Simulation summary

formula & symmetry & method & remark & top zone-centre optical mode [cm^-1] \\
\hline
KRbSe$_{5}$ & Cm & PET-OMat-S (machine-learned potential) & without LO-TO splitting & 241 \\